formula, space group, functional, absorptive part ε2 of the interband dielectric function averaged from 800 to 2500 nm
orthorhombic RuMo, Cmmm, r²SCAN, 46